Formula  Space group  System  Functional  Remark  Result  lab value
Mg2Ni4AsP3  Amm2  +3.6% shear strain between [100] and [001]  PBEsol  without LO-TO splitting  highest Γ-point phonon frequency 492 cm-1  -
ScBiSe  I4/mmm  -  SOGGA11  -  compression modulus 68 GPa  -
SrCu3O4  Cmmm  uniaxially strained by -1.5% along [010], zero transverse strain  PBEsol  -  mean density of states in a window of roughly ±0.2 eV centred on EF 0.318 states/eV per atom; spin polarisation near the Fermi level -0.59 %; largest on-site spin moment 0.156 μ_B  -
chalcopyrite copper aluminum sulfide  I-42d  under uniaxial strain of +2% in the [001] direction  HISS  -  computed Eg (direct) 3.775 eV  unstrained CuAlS2 (chalcopyrite, I-42d): band gap 3.49 eV (300 K, direct, electroreflectance)
Ag9Li  P4/mmm  -  MACE-MPA-0 (machine-learned potential)  -  heat of formation 0.0 eV per atom  -
V2MoAu  P4/nmm  -  r2SCAN  -  computed VBM–CBM gap 0.0 eV  -
Cs2NaGaF6  Fm-3m  -  GW (G0W0@PBE)  -  computed Eg (direct) 9.635 eV  -
ordered Sn0.25Ge0.5Si0.25Se2  P-4  -  r2SCAN  without LO-TO splitting  highest Γ-point phonon frequency 433 cm-1  -